Crystal  Symmetry  System  Theory  Remark  Result
amorphous In-Ga-Zn oxide (In:Ga:Zn = 3:1:2)  -  O vacancy (charge +1; the missing O was bonded to 1 In, 2 Ga and 1 Zn; nearest metals In at 1.8 Å, Ga at 2.1 Å, Zn at 2.1 Å, Ga at 2.2 Å and In at 3.8 Å)  DFT-HSE06  not checked against measurements; a learned potential made the glass; it may ionize in a larger cell  energy relative to the average of the two neighboring charge states (positive if this form is never stable) 0.62 eV
cubic indium oxide  -  substitutional N on the O site, +3 charge state with 2 unpaired electrons, N displaced from the lattice site on relaxation  DFT-r2SCAN  rough, as an atom is too loosely held to be harmonic  N–O stretching force constant for the nearest O among the neighbors of N and of its initial site 50.5 eV/Å²; N–In stretching force constant for the nearest In among the neighbors of N and of its initial site 3.8 eV/Å²; longitudinal force constant between N and the 2nd nearest of the In atoms neighboring it or its starting site 0.6 eV/Å²; N–In bond-stretching force constant (3rd closest In atom among the neighbours of N and of its original site) 0.5 eV/Å²; N–In bond-stretching force constant (4th closest In atom among the neighbours of N and of its original site) 0.1 eV/Å²
pseudomorphic Zn on Pd(111)  -  3 monolayers  r2SCAN+rVV10  the program warned about an electronic state; the slab's magnetism may be an artefact  work function, φ 4.54 eV; d_min(first layer–Pd_sub) 2.57 angstrom; net Bader charge per atom of the first layer 0.23 e; top-layer spin magnetic moment per atom (Hirshfeld, absolute value) 0.01 Bohr magnetons
otherwise Cl-covered Si(001)-2×1 with rebonded SB steps  -  reaction Br* + H* → HBr(g) (recombinative desorption) at two neighbouring rebonded atoms at a step's foot (Si-Br and Si-H), 4.73 nm² cell  r2SCAN+rVV10  not checked against measurements  ΔE_rxn (separated products) 3.21 eV; ΔE(ads. products), pre-desorption reaction energy 2.87 eV; energy of desorption of the gaseous product 0.34 eV
amorphous phase of In-Ga-Zn-O with 3:1:1 cation stoichiometry  -  In atom (bonded to 6 O at 2.10 to 2.34 Å), defect-free, melt-quenched sample 3  LAK on r2SCAN geometries  such values missed their lab check, which had only other elements; a learned potential made the glass; the sign means little, as η is near 1  ¹¹⁵In quadrupolar coupling constant C_Q -147 MHz
surface reaction Ni(CH3C(O)CHC(CH2)O)(acac)(ads) → Ni(acac)(ads) + CH3C(O)CHC(CH2)O(ads) on the Ni/Si termination of NiSi(111)  -  acac: acetylacetonate  harmonic transition-state theory on r2SCAN+rVV10//rev-vdW-DF2  the same calculation in rev-vdW-DF2 missed its lab check on barriers; close to its periodic image, so may depend on the cell's size; the surface itself rearranges; the barrier may be too low, as DFT didn't follow the whole path  log10(k1/s⁻¹), forward step, T = 200 °C 5.9; log10(k1/s⁻¹), forward step, T = 300 °C 7.1; log10(k1/s⁻¹), forward step, T = 400 °C 7.9
interstitial O in amorphous In-Ga oxide (In:Ga = 1:2)  -  at a site where it rests at charge 0 as a peroxide ion, with O bonded to Ga at 2.01 Å, Ga at 2.10 Å, In at 2.45 Å, and O bonded to Ga at 1.94 Å, In at 2.33 Å, Fermi level at the conduction band minimum, against ½O2  HSE06 (relaxed in HSE06)  a learned potential made the glass; not checked against measurements, and a related check on crystals missed; one site in one model  formation energy in charge state 0 0.89 eV; formation energy in charge state -1 0.21 eV; formation energy in charge state -2 -1.49 eV
dimerized Si0.5Ge0.5(100)-(2×1) with all dimer atoms singly capped by hydrogen  -  etch step (*GeH)(*Si)2SiH + HCl(g) → (*GeH)(*Si)SiHCl + *SiH (HCl breaking the Si-Si back bond), scission of the 2.36 Å bond at the Si center initially coordinated by one H (1.49 Å), two Si (2.35, 2.36 Å) and one Ge (2.46 Å), 1.22 nm² cell  r2SCAN+rVV10  one random arrangement of the alloy  d(Si–Cl) of the new bond in the product 2.08 angstrom; d(Si–H) of the new bond in the product 1.49 angstrom
amorphous InGaZnO4 (a-InGaZnO4)  -  Zn atom (bonded to 4 O at 1.93 to 2.18 Å), defect-free, melt-quenched sample 1  HSE06 on r2SCAN geometries  such values missed their lab check; a learned potential made the glass  ⁶⁷Zn quadrupole coupling constant (C_Q) 24.1 MHz
bare α-quartz SiO2(0001), closed by siloxane bridges  -  band of the rock of CH2 bonded to C and N (mixed with the rock of CH3 bonded to C; 2 modes per cell) at the reacting site after the step Hf(NEtMe)4 → Hf(NEtMe)3* + NEtMe*, slab model with a cell area of 1.4 nm²  r2SCAN+rVV10  not checked against measurements; the product may have lower forms  per-cell infrared absorption intensity for light polarized normal to the surface 1.4 km/mol
a shorted capacitor of polar (Pca21) HfO2 (001) between O-ended RuO2(100) electrodes  -  8 cation planes thick, rutile RuO2 strained to fit the film, abrupt single-domain model, polarization counted from cubic fluorite  LDA on r2SCAN+rVV10 geometries  not checked against measurements; an electrode reconstructed; sensitive to spin  out-of-plane electric field E_film (negative if opposed to the polarization P) -8.8 MV/cm
cubic germanium (Ge)  Fd-3m  tensile loading in the [110] direction, uniaxial stress state  DFT-r2SCAN  -  elastic modulus E in the small-strain limit 135 GPa